KRbMgZn2Se4 [Cm] / AM05 (remark: doubtful: it includes the strain energy of another functional's geometry) / energy of mixing ΔE_mix (reference states: Rb2MgZn2Se4 and K2MgZn2Se4, both in space group C2/m) 1.598 meV per atom